{"compound": "Sn4GeTe5", "space_group": "No. 79", "system": "+1% isotropic strain within the (001) plane", "method": "r²SCAN", "volume [Å³ per atom]": 32.3}
{"compound": "Pb3In2Zn2P4", "space_group": "P-3m1", "method": "PET-OMat-S (machine-learned potential)", "volume [Å³ per atom]": 23.8}